Within GFN1-xTB (tight binding), GeSiC₃ (space group No. 8) is found to have a near-Fermi-level density of states (DOS, window half-width ≈ 0.4 eV) of 0.075 states/eV per atom. Cu_Ir (site 2 of 2) in VMoIr₆ (space group No. 187) (5.56% Cu substitution) was studied in PBEsol, where its near-Fermi-level density of states (DOS, window half-width ≈ 0.4 eV) equals 0.580 states/eV per atom.